- orthorhombic Re3B [Cmcm, orthorhombic]: GGA-PBEsol (remark: not checked against measurements; the lattice has imaginary phonons at 295 K in one or more functionals) resistivity–mean free path product for transport along a, constant-λ approximation 7.19 ×10⁻¹⁶ Ω m², b-axis ρ₀λ figure of merit in the constant-mean-free-path approximation 15.1 ×10⁻¹⁶ Ω m², ρ₀λ product along c (constant mean free path approximation) 8.28 ×10⁻¹⁶ Ω m², ρλ averaged over directions at constant λ 9.20 ×10⁻¹⁶ Ω m²
- CaNi4B [P6/mmm], r2SCAN structure: r2SCAN meta-GGA resistivity–mean free path product for transport along a, constant-λ approximation 17.2 ×10⁻¹⁶ Ω m², ρ₀λ product along c (constant mean free path approximation) 17.0 ×10⁻¹⁶ Ω m², ρλ product (constant mean free path, from the direction-averaged conductivity) 17.1 ×10⁻¹⁶ Ω m²
- Heusler Ni2ZrAl: HSE06 hybrid DFT (remark: not checked against measurements; the lattice has imaginary phonons at 295 K in one or more functionals; this method has a lower state, which isn't used) ρ₀ × λ, isotropic constant electron mean free path 9.97 ×10⁻¹⁶ Ω m²
- ZrNiAl-type YPdAl, r2SCAN-optimized geometry: HSE06 hybrid DFT resistivity–mean free path product for transport along a, constant-λ approximation 18.4 ×10⁻¹⁶ Ω m², ρ₀λ product along c (constant mean free path approximation) 8.08 ×10⁻¹⁶ Ω m², ρλ product (constant mean free path, from the direction-averaged conductivity) 12.9 ×10⁻¹⁶ Ω m²